{"formula": "β-(AlₓGa₁₋ₓ)₂O₃ (x = 0.25)/β-Al₁.₂₅In₀.₅Ga₀.₂₅O₃ heterostructure (substrate: β-Al₁.₂₅In₀.₅Ga₀.₂₅O₃(−201))", "xc": "a dielectric-dependent hybrid+SOC", "remark": "this method failed a lab check: barrier for holes", "hole barrier from β-Al₀.₅Ga₁.₅O₃ into β-Al₁.₂₅In₀.₅Ga₀.₂₅O₃ [eV]": -0.0388}
{"formula": "AlₓGa₁₋ₓN (x = 0.0625)/AlN heterostructure (substrate: AlN(0001))", "xc": "HSE06+SOC", "remark": "this method failed a lab check: barrier for holes", "hole barrier from Al₀.₀₆₂₅Ga₀.₉₃₇₅N into AlN [eV]": 0.838}
{"formula": "PbTiO₃/CaSnₓGe₁₋ₓO₃ (x = 0.5) heterostructure (substrate: NdGaO₃(001))", "xc": "a dielectric-dependent hybrid+SOC", "hole barrier from PbTiO₃ into CaSn₀.₅Ge₀.₅O₃ [eV]": 1.89, "computed energy gap of PbTiO₃ [eV]": 2.31, "computed energy gap of CaSn₀.₅Ge₀.₅O₃ [eV]": 4.80}
{"formula": "BaHfₓTi₁₋ₓO₃ (x = 0.25)/PbSnO₃ heterostructure (substrate: SrHfO₃(001))", "xc": "a dielectric-dependent hybrid+SOC", "hole barrier from BaHf₀.₂₅Ti₀.₇₅O₃ into PbSnO₃ [eV]": -0.369, "computed energy gap of BaHf₀.₂₅Ti₀.₇₅O₃ [eV]": 3.35, "computed energy gap of PbSnO₃ [eV]": 3.03}
{"formula": "CaₓPb₁₋ₓTiO₃ (x = 0.5)/NaSbO₃ heterostructure (substrate: LSAT(001))", "xc": "a dielectric-dependent hybrid+SOC", "hole barrier from Ca₀.₅Pb₀.₅TiO₃ into NaSbO₃ [eV]": 2.44, "computed energy gap of Ca₀.₅Pb₀.₅TiO₃ [eV]": 2.20, "computed energy gap of NaSbO₃ [eV]": 3.63}
{"formula": "ZnO/MgₓZn₁₋ₓO (x = 0.375) heterostructure (substrate: ZnO(10−10))", "xc": "HSE06+SOC", "remark": "this method failed a lab check: barrier for holes", "hole barrier from ZnO into Mg₀.₃₇₅Zn₀.₆₂₅O [eV]": 0.351}
{"formula": "GaN/In0.375Ga0.625N on In0.125Ga0.875N(0001)", "xc": "HSE06+SOC", "remark": "this method failed a lab check: barrier for holes", "hole barrier from GaN into In₀.₃₇₅Ga₀.₆₂₅N [eV]": -0.308}
{"formula": "GaP0.6875Sb0.3125/AlP on GaAs(110)", "xc": "HSE06+SOC", "hole barrier from GaP₀.₆₈₇₅Sb₀.₃₁₂₅ into AlP [eV]": 1.09, "computed energy gap of AlP [eV]": 2.05}
{"formula": "LaAlₓY₁₋ₓO₃ (x = 0.25)/KTaₓSb₁₋ₓO₃ (x = 0.5) heterostructure (substrate: LaScO₃(001))", "xc": "a dielectric-dependent hybrid+SOC", "hole barrier from LaAl₀.₂₅Y₀.₇₅O₃ into KTa₀.₅Sb₀.₅O₃ [eV]": 0.151, "computed energy gap of LaAl₀.₂₅Y₀.₇₅O₃ [eV]": 6.65, "computed energy gap of KTa₀.₅Sb₀.₅O₃ [eV]": 4.50}
{"formula": "NaTaₓSb₁₋ₓO₃ (x = 0.25)/PbSnO₃ heterostructure (substrate: GdScO₃(001))", "xc": "a dielectric-dependent hybrid+SOC", "hole barrier from NaTa₀.₂₅Sb₀.₇₅O₃ into PbSnO₃ [eV]": -1.11, "computed energy gap of NaTa₀.₂₅Sb₀.₇₅O₃ [eV]": 3.91, "computed energy gap of PbSnO₃ [eV]": 3.22}
{"formula": "β-Ga₂O₃/β-(AlₓGa₁₋ₓ)₂O₃ (x = 0.75) heterostructure (substrate: β-AlGaO₃(−201))", "xc": "a dielectric-dependent hybrid+SOC", "remark": "this method failed a lab check: barrier for holes", "hole barrier from β-Ga₂O₃ into β-Al₁.₅Ga₀.₅O₃ [eV]": 0.415}
{"formula": "NaSbO₃/AgTaO₃ heterostructure (substrate: SrHf₀.₂₅Ti₀.₇₅O₃(001))", "xc": "a dielectric-dependent hybrid+SOC", "hole barrier from NaSbO₃ into AgTaO₃ [eV]": -1.16, "computed energy gap of NaSbO₃ [eV]": 2.94, "computed energy gap of AgTaO₃ [eV]": 3.28}
{"formula": "NaSbO3/PbTi0.75Ge0.25O3 on CaTi0.75Ge0.25O3(001)", "xc": "a dielectric-dependent hybrid+SOC", "hole barrier from NaSbO₃ into PbTi₀.₇₅Ge₀.₂₅O₃ [eV]": -2.43, "computed energy gap of NaSbO₃ [eV]": 4.06, "computed energy gap of PbTi₀.₇₅Ge₀.₂₅O₃ [eV]": 2.33}
{"formula": "NaSbO3/BiAlO3 on NdGaO3(001)", "xc": "a dielectric-dependent hybrid+SOC", "hole barrier from NaSbO₃ into BiAlO₃ [eV]": -1.30, "computed energy gap of NaSbO₃ [eV]": 3.60, "computed energy gap of BiAlO₃ [eV]": 2.88}
{"formula": "InₓGa₁₋ₓAs (x = 0.5625)/GaP₁₋ₓSbₓ (x = 0.6875) heterostructure (substrate: InP(110))", "xc": "HSE06+SOC", "hole barrier from In₀.₅₆₂₅Ga₀.₄₃₇₅As into GaP₀.₃₁₂₅Sb₀.₆₈₇₅ [eV]": -0.451, "computed energy gap of In₀.₅₆₂₅Ga₀.₄₃₇₅As [eV]": 0.608}
{"formula": "In₀.₃₁₂₅Ga₀.₆₈₇₅As₀.₃₁₂₅Sb₀.₆₈₇₅/AlₓGa₁₋ₓSb (x = 0.75) heterostructure (substrate: GaSb(001))", "xc": "HSE06+SOC", "hole barrier from In₀.₃₁₂₅Ga₀.₆₈₇₅As₀.₃₁₂₅Sb₀.₆₈₇₅ into Al₀.₇₅Ga₀.₂₅Sb [eV]": 0.219, "computed energy gap of Al₀.₇₅Ga₀.₂₅Sb [eV]": 1.35}
{"formula": "PbTiO3/NaTa0.5Sb0.5O3 on LaAl0.75Ga0.25O3(001)", "xc": "a dielectric-dependent hybrid+SOC", "hole barrier from PbTiO₃ into NaTa₀.₅Sb₀.₅O₃ [eV]": 2.23, "computed energy gap of PbTiO₃ [eV]": 2.16, "computed energy gap of NaTa₀.₅Sb₀.₅O₃ [eV]": 5.56}
{"formula": "β-AlₓIn₁₋ₓGaO₃ (x = 0.75)/β-AlGaO₃ heterostructure (substrate: β-Ga₂O₃(−201))", "xc": "a dielectric-dependent hybrid+SOC", "remark": "this method failed a lab check: barrier for holes", "hole barrier from β-Al₀.₇₅In₀.₂₅GaO₃ into β-AlGaO₃ [eV]": 0.238}
{"formula": "Si₁₋ₓGeₓ (x = 0.875)/AlₓGa₁₋ₓAs (x = 0.75) heterostructure (substrate: GaAs(110))", "xc": "HSE06+SOC", "hole barrier from Si₀.₁₂₅Ge₀.₈₇₅ into Al₀.₇₅Ga₀.₂₅As [eV]": 1.02, "computed energy gap of Si₀.₁₂₅Ge₀.₈₇₅ [eV]": 0.764, "computed energy gap of Al₀.₇₅Ga₀.₂₅As [eV]": 1.95}
{"formula": "MgSe/AlP₁₋ₓSbₓ (x = 0.625) heterostructure (substrate: AlAs₀.₆₂₅Sb₀.₃₇₅(110))", "xc": "HSE06+SOC", "hole barrier from MgSe into AlP₀.₃₇₅Sb₀.₆₂₅ [eV]": -2.16, "computed energy gap of MgSe [eV]": 3.54, "computed energy gap of AlP₀.₃₇₅Sb₀.₆₂₅ [eV]": 1.31}
{"formula": "β-Al0.5In0.25Ga1.25O3/β-Al1.25In0.25Ga0.5O3 on β-Al0.75Ga1.25O3(−201)", "xc": "a dielectric-dependent hybrid+SOC", "remark": "this method failed a lab check: barrier for holes", "hole barrier from β-Al₀.₅In₀.₂₅Ga₁.₂₅O₃ into β-Al₁.₂₅In₀.₂₅Ga₀.₅O₃ [eV]": 0.294}
{"formula": "β-Al₀.₅In₀.₂₅Ga₁.₂₅O₃/β-Al₁.₅In₀.₂₅Ga₀.₂₅O₃ heterostructure (substrate: β-Al₁.₂₅In₀.₅Ga₀.₂₅O₃(−201))", "xc": "a dielectric-dependent hybrid+SOC", "remark": "this method failed a lab check: barrier for holes", "hole barrier from β-Al₀.₅In₀.₂₅Ga₁.₂₅O₃ into β-Al₁.₅In₀.₂₅Ga₀.₂₅O₃ [eV]": 0.354}
{"formula": "AlₓGa₁₋ₓN (x = 0.1875)/AlₓGa₁₋ₓN (x = 0.75) heterostructure (substrate: Al₀.₆₂₅Ga₀.₃₇₅N(0001))", "xc": "HSE06+SOC", "remark": "this method failed a lab check: barrier for holes", "hole barrier from Al₀.₁₈₇₅Ga₀.₈₁₂₅N into Al₀.₇₅Ga₀.₂₅N [eV]": 0.467}
{"formula": "In0.1875Ga0.8125P/ZnS0.8125Te0.1875 on In0.125Ga0.875P(110)", "xc": "HSE06+SOC", "hole barrier from In₀.₁₈₇₅Ga₀.₈₁₂₅P into ZnS₀.₈₁₂₅Te₀.₁₈₇₅ [eV]": 0.378, "computed energy gap of In₀.₁₈₇₅Ga₀.₈₁₂₅P [eV]": 2.13, "computed energy gap of ZnS₀.₈₁₂₅Te₀.₁₈₇₅ [eV]": 2.45}
{"formula": "InₓGa₁₋ₓN (x = 0.125)/AlₓGa₁₋ₓN (x = 0.125) heterostructure (substrate: GaN(10−10))", "xc": "HSE06+SOC", "remark": "this method failed a lab check: barrier for holes", "hole barrier from In₀.₁₂₅Ga₀.₈₇₅N into Al₀.₁₂₅Ga₀.₈₇₅N [eV]": 0.228}
{"formula": "PbTiO3/CaSnO3 on BaHf0.25Ti0.75O3(001)", "xc": "a dielectric-dependent hybrid+SOC", "hole barrier from PbTiO₃ into CaSnO₃ [eV]": 1.88, "computed energy gap of PbTiO₃ [eV]": 2.30, "computed energy gap of CaSnO₃ [eV]": 4.60}
{"formula": "AlₓGa₁₋ₓN (x = 0.0625)/AlₓGa₁₋ₓN (x = 0.625) heterostructure (substrate: AlN(0001))", "xc": "HSE06+SOC", "remark": "this method failed a lab check: barrier for holes", "hole barrier from Al₀.₀₆₂₅Ga₀.₉₃₇₅N into Al₀.₆₂₅Ga₀.₃₇₅N [eV]": 0.540}
{"formula": "InₓAl₁₋ₓP (x = 0.625)/ZnₓCd₁₋ₓSe (x = 0.75) heterostructure (substrate: In₀.₂₅Ga₀.₇₅As(110))", "xc": "HSE06+SOC", "hole barrier from In₀.₆₂₅Al₀.₃₇₅P into Zn₀.₇₅Cd₀.₂₅Se [eV]": 0.288, "computed energy gap of In₀.₆₂₅Al₀.₃₇₅P [eV]": 2.17, "computed energy gap of Zn₀.₇₅Cd₀.₂₅Se [eV]": 1.99}
{"formula": "Al₀.₁₂₅Ga₀.₈₇₅As₀.₅Sb₀.₅/InP heterostructure (substrate: InP(001))", "xc": "HSE06+SOC", "hole barrier from Al₀.₁₂₅Ga₀.₈₇₅As₀.₅Sb₀.₅ into InP [eV]": 0.752, "computed energy gap of InP [eV]": 1.38}
{"formula": "β-Al0.25Ga1.75O3/β-Al1.25Ga0.75O3 on β-Ga2O3(010)", "xc": "a dielectric-dependent hybrid+SOC", "remark": "this method failed a lab check: barrier for holes", "hole barrier from β-Al₀.₂₅Ga₁.₇₅O₃ into β-Al₁.₂₅Ga₀.₇₅O₃ [eV]": 0.111}
{"formula": "PbGeO₃/NaSbO₃ heterostructure (substrate: CaTiO₃(001))", "xc": "a dielectric-dependent hybrid+SOC", "hole barrier from PbGeO₃ into NaSbO₃ [eV]": 1.87, "computed energy gap of PbGeO₃ [eV]": 0.847, "computed energy gap of NaSbO₃ [eV]": 3.93}
{"formula": "InₓGa₁₋ₓN (x = 0.25)/InₓAl₁₋ₓN (x = 0.0625) heterostructure (substrate: In₀.₀₈Ga₀.₉₂N(0001))", "xc": "HSE06+SOC", "remark": "this method failed a lab check: barrier for holes", "hole barrier from In₀.₂₅Ga₀.₇₅N into In₀.₀₆₂₅Al₀.₉₃₇₅N [eV]": 0.657}